[RPBE] Mo(110)-supported Au3 cluster, most stable structure located, not reacted with the substrate (remark: the same calculation in r2SCAN+rVV10 missed its lab check): binding energy per atom against isolated adatoms (positive if bound) = -0.04 eV, energy to detach one atom as an isolated adatom = -0.09 eV, energy per atom relative to the bulk metal = -0.65 eV, binding energy per atom against free atoms (positive if bound) = 3.11 eV
[rev-vdW-DF2] ruthenium cluster (n = 2) on a bare alpha-phase Al2O3(0001) substrate, most stable structure located, not reacted with the substrate (remark: the same calculation in r2SCAN+rVV10 missed its lab check; the flat form isn't level): binding energy per atom against isolated adatoms (positive if bound) = 1.48 eV, energy to detach one atom as an isolated adatom = 2.96 eV, energy per atom relative to the bulk metal = 3.64 eV, binding energy per atom against free atoms (positive if bound) = 3.52 eV
[GGA-PBEsol] a 2-atom Rh cluster on W(110), with half a layer of O in threefold hollows (2×1), lowest form found, including any reaction with the surface (remark: the same calculation in r2SCAN+rVV10 missed its lab check; it reacts with the surface, and a lower structure may well be missing): binding energy per atom against isolated adatoms (positive if bound) = 0.01 eV, energy per atom relative to the bulk metal = 0.75 eV, binding energy per atom against free atoms (positive if bound) = 5.93 eV
[r2SCAN+rVV10] supported Mg_2 cluster on bare c-TaN(100) with a distorted substrate, most stable structure located, not reacted with the substrate (remark: this method missed its lab check; the slab's magnetism may be an artefact; a soft, vacancy-free slab, unlike the real crystal): binding energy per atom against isolated adatoms (positive if bound) = 0.29 eV, energy to detach one atom as an isolated adatom = 0.57 eV, energy per atom relative to the bulk metal = 0.20 eV, binding energy per atom against free atoms (positive if bound) = 1.62 eV
[HSE06+D3(BJ)//r2SCAN+rVV10] 6-atom Mo cluster on bare Si0.5Ge0.5(100), with buckled dimers (p(2×2)), most stable structure located, not reacted with the substrate (remark: the same calculation in r2SCAN+rVV10 missed its lab check; may include a change of the surface itself; an atom lies within the surface; a larger cell may hold a lower, longer shape; rests on an intact structure that is metastable against reacting with the surface; the program warned about an electronic state): binding energy per atom against isolated adatoms (positive if bound) = 0.87 eV, binding energy per atom against free atoms (positive if bound) = 4.46 eV
[r2SCAN+rVV10] Co_4 on TiN(111) with the next N plane completely substituted by O, most stable structure located, not reacted with the substrate (remark: this method missed its lab check; an idealized termination): binding energy per atom against isolated adatoms (positive if bound) = 0.14 eV, binding energy per atom against free atoms (positive if bound) = 3.00 eV, energy to split into adsorbed clusters of 2 and 2 atoms = 1.26 eV
[RPBE] adsorbed molybdenum cluster of 6 atoms on clean TaC(100), most stable structure located, not reacted with the substrate (remark: the same calculation in r2SCAN+rVV10 missed its lab check; a larger cell may hold a lower, longer shape): binding energy per atom against isolated adatoms (positive if bound) = 1.63 eV, energy to detach one atom as an isolated adatom = 1.92 eV, energy per atom relative to the bulk metal = 1.22 eV, binding energy per atom against free atoms (positive if bound) = 4.43 eV, energy to split into adsorbed clusters of 4 and 2 atoms = 1.40 eV, energy to split into adsorbed clusters of 3 and 3 atoms = 2.66 eV
[RPBE] a 3-atom W cluster on Cu(100), lowest form found, unreacted with the surface (remark: the same calculation in r2SCAN+rVV10 missed its lab check): binding energy per atom against isolated adatoms (positive if bound) = 2.06 eV, energy to detach one atom as an isolated adatom = 2.97 eV, energy per atom relative to the bulk metal = 2.62 eV, binding energy per atom against free atoms (positive if bound) = 5.03 eV
[HSE06+D3(BJ)//r2SCAN+rVV10] W6 cluster on defective freestanding 1L-MoS2, with 1 of every 16 top-face S atoms missing, most stable structure located, not reacted with the substrate (remark: the same calculation in r2SCAN+rVV10 missed its lab check; each separated part has a vacancy of its own): binding energy per atom against isolated adatoms (positive if bound) = 0.40 eV
[HSE06+D3(BJ)//r2SCAN+rVV10] Cu_2 on H-terminated α-cristobalite SiO2(101) (Si-H density 4.9 nm⁻²), most stable structure located, not reacted with the substrate (remark: the same calculation in r2SCAN+rVV10 missed its lab check): binding energy per atom against isolated adatoms (positive if bound) = 1.14 eV, energy to detach one atom as an isolated adatom = 2.27 eV, binding energy per atom against free atoms (positive if bound) = 1.29 eV
[GGA-PBEsol] Ag(111)-supported Al4 cluster, most stable structure located, not reacted with the substrate (remark: the same calculation in r2SCAN+rVV10 missed its lab check): binding energy per atom against isolated adatoms (positive if bound) = 0.50 eV, energy to detach one atom as an isolated adatom = 0.80 eV, energy per atom relative to the bulk metal = 0.41 eV, binding energy per atom against free atoms (positive if bound) = 3.40 eV, energy to split into adsorbed clusters of 2 and 2 atoms = 1.00 eV
[GGA-PBEsol] a 6-atom Cu cluster on Ru(0001), with a full layer of H in fcc hollows, lowest form found, unreacted with the surface (remark: the same calculation in r2SCAN+rVV10 missed its lab check): binding energy per atom against isolated adatoms (positive if bound) = 0.50 eV, energy to detach one atom as an isolated adatom = 0.66 eV, energy per atom relative to the bulk metal = 0.76 eV, binding energy per atom against free atoms (positive if bound) = 3.32 eV, energy to split into adsorbed clusters of 3 and 3 atoms = 0.37 eV
[GGA-PBEsol] Ti(0001)-supported Pt6 cluster, most stable structure located, not reacted with the substrate (remark: the same calculation in r2SCAN+rVV10 missed its lab check; includes a change of the slab's own moment; a larger cell may hold a lower, longer shape; the program warned about an electronic state; the slab's magnetism may be an artefact): binding energy per atom against isolated adatoms (positive if bound) = -0.07 eV, energy to detach one atom as an isolated adatom = -0.16 eV
[GGA-PBEsol] Ta(110)-supported W2 cluster, most stable structure located, not reacted with the substrate (remark: the same calculation in r2SCAN+rVV10 missed its lab check): binding energy per atom against isolated adatoms (positive if bound) = 0.28 eV, energy to detach one atom as an isolated adatom = 0.57 eV, energy per atom relative to the bulk metal = 1.62 eV, binding energy per atom against free atoms (positive if bound) = 7.52 eV
[RPBE] a 4-atom Ru cluster on bare β-Mo2N(001), lowest form found, unreacted with the surface (remark: the same calculation in r2SCAN+rVV10 missed its lab check; rests on an intact structure that is metastable against reacting with the surface): binding energy per atom against isolated adatoms (positive if bound) = 0.19 eV, energy to detach one atom as an isolated adatom = 0.57 eV, energy per atom relative to the bulk metal = 1.28 eV, binding energy per atom against free atoms (positive if bound) = 4.70 eV, energy to split into adsorbed clusters of 2 and 2 atoms = 1.29 eV
[r2SCAN+rVV10] a 2-atom Ir cluster on monolayer 1T-PtSe2, lowest form found, unreacted with the surface (remark: this method missed its lab check; rests on an intact structure that is metastable against reacting with the surface; the flat form isn't level): binding energy per atom against isolated adatoms (positive if bound) = 0.75 eV, energy to detach one atom as an isolated adatom = 1.51 eV, energy per atom relative to the bulk metal = 3.94 eV, binding energy per atom against free atoms (positive if bound) = 3.64 eV